Calculated properties

Task: estimate the DD-PBE0 on HSE06 geometries result for the nitrogen vacancy (V_N) in BN (space group F-43m, #216) (charge 0, spin 1/2, about D2d symmetry, nucleus: B with 3 N at 1.53 to 1.60 Å, with the most spin, mean of 4 alike) (remark: the sign means little, as η is near 1).
Answer: CQ(¹¹B) 0.79 MHz